DFT results

[DFT-LDA] Hf2ZrTiSe8 in C2/m: density of states within about 0.4 eV of the Fermi energy = 0.205 states/eV per atom
[GGA-PBEsol] Sr8RuRhO12 in R-3: total magnetic moment per atom = 0.1 μB per atom
[r²SCAN] Li2NiIn in F-43m: density of states within about 0.2 eV of the Fermi energy = 0.450 states/eV per atom, average electron speed at the Fermi level = 7.052 10⁵ m/s, Voigt–Reuss–Hill shear modulus = 30.10 GPa, aggregate Young's modulus Y (VRH) = 77.62 GPa, elastic stiffness constant C11 = 80.75 GPa, elastic stiffness constant C12 = 51.77 GPa
[GGA-PBEsol] V2Co4PtGeSi4 in I4mm, at 2.5 GPa: total magnetic moment per atom = 0.0 μB per atom
[MACE-MPA-0+D3(BJ) (machine-learned potential)] InGaS2Se in Cmc21: frequency of the lowest Γ-point optical mode (negative values denote imaginary frequencies) = 39.42 cm⁻¹
[HSE12s] NbMoSe5 in P2_1/m, using the NbCrSe5 cell parameters: theoretical band gap = 0.0 eV
[HSE] BaCaMg4As4 in Cmmm: strong-absorption onset (α = 10 μm⁻¹) = 2.363 eV, reflectivity at 589 nm = 33.98 %, optical constant n at 589 nm = 3.789, extinction coefficient k at 589 nm = 0.145, optical constant n at 193 nm = 1.296, extinction coefficient k at 193 nm = 2.262
[MACE-MPA-0 (machine-learned potential)] Fe4CoNi3 in P4mm: elastic stiffness constant C44 = 111.5 GPa, Poisson's ratio (Hill) = 0.351, vL (polycrystal) = 5.531 km/s, polycrystalline transverse sound velocity = 2.651 km/s, θD from the mean sound velocity = 393.0 K
[HISS+SOC] C13H9BrN2O2S in P2_1/c: theoretical band gap = 2.9 eV
[r²SCAN-L] uranium antimonide (USb) in Fm-3m: density of states within about 0.2 eV of the Fermi energy = 1.182 states/eV per atom, average electron speed at the Fermi level = 1.361 10⁵ m/s, degree of spin polarisation around EF = 83.20 %, maximum site-projected spin moment = 2.751 Bohr magnetons [expt.: ordered moment = 2.82 μB (for U, antiferromagnetic)]
[GGA-PBEsol] Nb4Al3 in I4/mmm: density of states within about 0.2 eV of the Fermi energy = 0.961 states/eV per atom
[MACE-MPA-0 (machine-learned potential)] Hg2Ge2Sb3P in C2 (remark: without LO-TO splitting): maximum zone-center phonon frequency (no LO-TO splitting) = 272 cm⁻¹